DFT results

crystal & space group & method & G-modulus [GPa] & Young's modulus of elasticity [GPa] \\
\hline
BiCu2O4 & I4_1/a, no. 88 & r2SCAN+U & 49 & 133 \\